DFT results

* Hg1 Mg1 Se2 (space group Pmc2₁, #26), +1.2% biaxial strain in the (001) plane: r2SCAN volume 28.2 Å³/atom
* C1 Hf2 N3 Ti2 (space group Cmmm, #65): r²SCAN+SOC volume 10.9 Å³/atom